Task: estimate the transition-state theory on HSE06-D3(BJ)//r2SCAN+rVV10 result for the reaction O-H* + MoCl5 → O-MoCl4* + HCl at a full inhibitor layer of butylphosphonic acid (bound by BuPO3H2 + OH* → PC4H10O3* + H2O; 3.3 per nm²), less one molecule per cell, on non-crystalline HfO₂ with 6.7 surface OH groups per square nanometer (10 Pa gas pressure, 1.19 nm² cell) (remark: not checked against measurements; a product has no bond to the surface, and might desorb; from a constrained structure, not a true saddle; one patch of a glass that a learned potential made; the separated products may be too high; with estimated vibrations).
Answer: log10 of the net rate per site in s⁻¹, ignoring competing reactions (250 °C) 4.1, log10 of the net rate per site in s⁻¹, ignoring competing reactions (400 °C) 4.1 and log10 of the net rate per site in s⁻¹, ignoring competing reactions (550 °C) 3.9

Task: estimate the r2SCAN + T-matrix and Boltzmann transport result for a niobium-on-magnesium substitution in magnesium oxide (+3 charge state, excluding phonon scattering by free carriers) (remark: this method missed its lab check on dopants that give free carriers; the defect's scattering is probably a little low).
Answer: threshold defect concentration (lowering the lattice thermal conductivity at 300 K by 10%) 2e+19 cm⁻³ and threshold defect concentration (lowering the lattice thermal conductivity at 300 K by 50%) 3e+20 cm⁻³

Q: What does optB88-vdW//rev-vdW-DF2 give for the reaction Mo(N(CH3)2)2* + H* → Mo(N(CH3)2)* + HN(CH3)2* on Si-terminated Mo3Si(110) (remark: the same calculation in rev-vdW-DF2 missed its lab check; the saddle is only one stage's, and another may be higher; DFT didn't follow the whole path)?
A: The activation barrier from the separately adsorbed reactants is 1.11 eV.

Q: What does r2SCAN give for diffusion of the Si self-interstitial along the coherent interface of C54 TiSi2(001) with O-terminated α-quartz SiO2(0001) (1:1 surface cell match, 0.1° rotation, SiO₂ strained by -2.9% and -3.4%, a < b < c setting) (remark: this method missed its lab check; an idealized interface; metastable, as the host can rebuild around the defect)?
A: The segregation energy from the same defect in bulk TiSi2 (negative if bound) is -1.57 eV.

Q: What does rev-vdW-DF2 give for decomposition of adsorbed CH₃C(C)(CH₃)NH₂ to adsorbed CH₃C(C)CH₃ and adsorbed NH₂ on the Rh(111) surface (remark: not checked against measurements)?
A: The reaction energy (each species adsorbed separately) is -0.24 eV.

Task: estimate the ωB97M(2)//PBE0-D3(BJ) result for the gas-phase reaction S(OiPr)2 → S(OH)(OiPr) + propene (remark: not checked against measurements).
Answer: activation enthalpy at 298 K (one step) 236.0 kJ/mol

Task: estimate the r2SCAN+rVV10//rev-vdW-DF2 result for Mo(HCl)N* → MoN* + HCl* on the Mo/N-terminated β-Mo₂N(001) surface (remark: the same calculation in rev-vdW-DF2 missed its lab check).
Answer: activation barrier from the adsorbed reactant 0.40 eV

Task: estimate the dielectric-dependent range-separated hybrid r2SCAN result for nickel atom replacing molybdenum in a free-standing 2H-MoTe₂ monolayer (remark: the defect holds the carrier little better than the perfect sheet does; such values missed their lab check).
Answer: transition level above valence band (-1/-2) 1.92 eV, transition level below conduction band (-1/-2) -0.02 eV and transition level relative to the vacuum level (-1/-2) -3.48 eV

Q: What does PBEsol on rescaled r2SCAN geometries (VASP) give for C on Si's site at the coherent twin boundary on (111) in silicon (Fd3̄m, no. 227) (net charge 0 e) (remark: not checked against measurements)?
A: The segregation energy (on the site nearest the fault plane, negative if bound) is 0.031 eV and the segregation energy (on the lowest site near the fault, negative if bound) is -0.004 eV.

Task: estimate the LDA result for perovskite SrTiO3 ((111) film at +2% biaxial strain, space group P1) (remark: not checked against measurements; functionals give different space groups).
Answer: strain energy relative to the stress-free cell 47.8 meV per formula unit and mean in-plane stress (positive if tensile) 6.6 GPa

Task: estimate the r2SCAN-D4//ωB97X-D3(BJ) result for the gas-phase dissociation RhCl(PF3)2 → RhCl(PF3) + PF3 (remark: not checked against measurements; a ground state's spin is unsure).
Answer: bond dissociation energy at 0 K 2.25 eV

Q: What does LAK + Boltzmann transport with a constant relaxation time give for the Ca-Pd-Ag compound Ca₂Pd₂Ag (Immm, no. 71) (r2SCAN-relaxed structure, a < b < c) (remark: the same calculation in r2SCAN missed its lab check on Hall coefficients for a constant mean free path)?
A: The ordinary weak-field Hall coefficient at 295 K (negative if electron-like) (field along a) is -2.36 ×10⁻¹⁰ m³/C, the ordinary weak-field Hall coefficient at 295 K (negative if electron-like) (field along b) is -4.03 ×10⁻¹⁰ m³/C, the ordinary weak-field Hall coefficient at 295 K (negative if electron-like) (field along c) is -1.19 ×10⁻¹⁰ m³/C and the ordinary weak-field Hall coefficient at 295 K (negative if electron-like) (averaged over directions) is -2.53 ×10⁻¹⁰ m³/C.

Task: estimate the B3LYP-D4/C-PCM result for the intermediate in the aqueous cleavage of the Si-C bond of SiF3-CH3 (a cluster model of a low-k organosilicate) by water (3 further explicit waters, in pure water, associative path; at this point: adduct).
Answer: Si-C distance (bond to the leaving group) 1.852 Å, Si-O distance (new bond) 1.939 Å and angle between the new bond and the bond to the leaving group 92 degrees

Q: What does rev-vdW-DF2 give for *SiCl₂N(C(CH₃)(NCH₃))(CH₃) dissociation to *Me-amd + *SiCl₂ on the Ni termination of δ-Ni₂Si(100) (unit cell with b < a < c) (Me-amd: N,N'-dimethylacetamidinate)?
A: The N-Si distance in the transition state (breaking bond) is 2.33 Å, the magnitude of the transition state's imaginary frequency (rigid slab) is 101 cm-1, the net Bader charge on the adsorbate in the transition state is -0.13 e and the zero-point correction to the forward barrier is -0.01 eV.

Task: estimate the B2GP-PLYP-D3(BJ)//ωB97X-D3(BJ) result for gaseous Se(OMe) (name: methoxoselenium) (remark: not checked against measurements).
Answer: vertical ionization energy 8.82 eV, adiabatic ionization energy 8.65 eV, vertical electron affinity 1.56 eV, adiabatic electron affinity 1.77 eV and anion vertical detachment energy 1.89 eV

Q: What does optB88-vdW//r2SCAN+rVV10 give for tricarbonyl(trimethylenemethane)ruthenium adsorbed on amorphous Si₃N₄, surface groups: 4.3 NH₂/nm² + 4.3 NH/nm² (in-plane cell area 1.16 nm²) (remark: not checked against measurements; one patch of a glass that a learned potential made; the slab has a lower form)?
A: The molecular adsorption energy (negative if bound) is -0.78 eV.

Task: estimate the DD-RSH-CAM result for P on Al's site in wurtzite AlN (P63mc).
Answer: distance from the P atom to its nearest neighbour, N (charge +2) 1.68 Å, displacement of the P atom from the lattice site (charge +2) 0.01 Å, distance from the P atom to its nearest neighbour, N (charge 0) 1.76 Å, displacement of the P atom from the lattice site (charge 0) 0.09 Å, distance from the P atom to its nearest neighbour, N (charge -2) 1.82 Å and displacement of the P atom from the lattice site (charge -2) 0.58 Å

Task: estimate the r2SCAN+rVV10 result for a titanium-on-germanium substitution in cristobalite-like germanium diselenide (I4̄2d, no. 122).
Answer: Bader charge of the Ti atom (defect charge 0) 1.68 e, Bader charge of the Ti atom (defect charge -1) 1.57 e and Bader charge of the Ti atom (defect charge -2) 1.68 e

Task: estimate the rev-vdW-DF2//r2SCAN+rVV10 result for germanium (100) surface, initially bare with p(2×2) buckled dimers, with 9.4 × 10¹⁴ O atoms/cm² adsorbed (1.28 nm² slab cell) (remark: a rebuilt layer, which a real surface needn't reach; r2SCAN+rVV10 missed its lab check on level shifts).
Answer: shift of the vacuum level from the unmodified surface (against the potential deep in the slab) 0.64 eV

Task: estimate the PBEsol on rescaled r2SCAN geometries result for a free-standing 0.53 nm thick (001) film of TiSi2 (Cmcm) (3 atomic layers, 300 K, current along [1-10]) (remark: not checked against measurements).
Answer: ballistic conductance per width 4.60 G₀/nm, ballistic conductance per cross-sectional area 0.670 ×10¹⁵ S/m², ratio to the bulk's ballistic conductance per area 2.66 and ratio to the bulk's conductivity (at the same constant relaxation time) 4.25

Q: What does r2SCAN give for an O atom (bonded to 3 In; 2.90 Å from the defect) at interstitial H (charge +1; as a hydroxyl; nearest metals In at 2.4 Å, In at 2.6 Å, Ga at 2.9 Å, In at 3.0 Å and Ga at 3.1 Å) in amorphous-phase InGaZnO₄ (remark: such values missed their lab check; a learned potential made the glass)?
A: The quadrupole coupling C_Q of ¹⁷O is 5.08 MHz and the field-gradient asymmetry η is 0.71.

Task: estimate the HSE06 on r2SCAN geometries result for an O atom (bonded to 2 In and 1 Ga; 3.20 Å from the defect) at an O vacancy (charge 0; the missing O was bonded to 2 In and 1 Zn; nearest metals In at 2.0 Å, Zn at 2.1 Å, In at 2.6 Å, In at 2.7 Å and Ga at 3.4 Å) in a-In–Ga–Zn–O with cation ratio In:Ga:Zn = 3:1:1 (remark: such values missed their lab check; a learned potential made the glass; it may ionize in a larger cell).
Answer: quadrupole coupling C_Q of ¹⁷O 5.14 MHz

Q: What does PBE0-D3(BJ)//ωB97X-D3(BJ) give for the gas-phase dissociative electron attachment e⁻ + LaCl2I → LaCl2 + I⁻ (remark: not checked against measurements)?
A: The thermochemical threshold energy at 0 K is 0.87 eV.

Q: What does optB88-vdW//rev-vdW-DF2 give for the reaction CH3C(O)C(CH)CH2* → CH2C(CH)C(CH2)O* + H* on Ru(10-11) (remark: not checked against measurements)?
A: The reaction energy (each species adsorbed separately) is -0.16 eV.

Task: estimate the rev-vdW-DF2//r2SCAN+rVV10 result for the reaction butanal → C4H8O* (in which the surface's O-Si bond parts) on non-crystalline SiO₂ with 4.1 surface OH groups per square nanometer (in-plane cell area 1.45 nm²) (remark: not checked against measurements; one patch of a glass that a learned potential made; the slab has a lower form).
Answer: reaction energy (from the separated reactants to the adsorbed products) -1.38 eV

Task: estimate the CCSD(T)//ωB97X-D3(BJ) result for the gas-phase ligand exchange RhCl(CO)2 + Zn(C2H5)2 → Rh(C2H5)(CO)2 + Zn(C2H5)Cl (remark: not checked against measurements).
Answer: reaction enthalpy at 298 K -95.2 kJ/mol

Task: estimate the ωB97M-V//ωB97X-D3(BJ) result for the gas-phase dissociation SbCl2⁻ → SbCl⁻ + Cl (remark: not checked against measurements; a ground state's spin is unsure).
Answer: dissociation energy at 0 K 3.55 eV

Task: estimate the HSE06 on r2SCAN geometries result for an H atom (no metal; nearest O at 2.31 and 2.46 Å) with the most spin in its sphere at an O vacancy holding two H (charge +1; as unbonded H and H on metal; the missing O was bonded to 3 Ga; nearest metals Ga at 1.7 Å, Ga at 2.1 Å, Ga at 2.5 Å, Ga at 3.0 Å and Ga at 3.4 Å) in amorphous gallium-zinc oxide (5:1 Ga:Zn) (remark: a learned potential made the glass; this form is never the stable one in HSE06).
Answer: isotropic ¹H hyperfine coupling 1293 MHz, principal ¹H hyperfine value (smallest in size) 1287 MHz, principal ¹H hyperfine value (middle in size) 1294 MHz and principal ¹H hyperfine value (largest in size) 1297 MHz

Q: What does CCSD(T)//ωB97X-D3(BJ) give for the gas-phase dissociative ionization e⁻ + AlEtCl2 → AlCl2 + C2H5⁺ + 2 e⁻ (remark: not checked against measurements)?
A: The thermochemical threshold energy at 0 K is 11.45 eV.

Q: What does ωB97M-V/SMD//B3LYP-D4 with no outer waters give for aqueous [ZrF(H2O)7]³⁺ (dodecahedral, singlet)?
A: The intrinsic atomic orbital charge on Zr is 1.90 e, the intrinsic atomic orbital charge on the F ligand is -0.52 e, the mean intrinsic atomic orbital charge per water ligand is 0.23 e and the intrinsic atomic orbital charge on the most positive H is 0.454 e.

Q: What does PBE0-D3(BJ)//ωB97X-D3(BJ) give for the oxidative addition reaction PtCl₂(CO) + Si₂H₆ → Pt(SiH₃)₂Cl₂(CO) in the gas phase (remark: the same calculation in ωB97M-V missed its lab check on activation energies)?
A: The activation enthalpy at 298 K (from separated reactants, singlet path) is -82.0 kJ/mol.

Q: What does scalar-relativistic PBE0 give for an isolated neutral K–Pb atom pair (lowest-energy electronic solution found, vs. two non-interacting atoms) (remark: not checked against measurements; lacks spin-orbit coupling, which matters here)?
A: The interaction energy (2.8 Å apart) is -0.898 eV.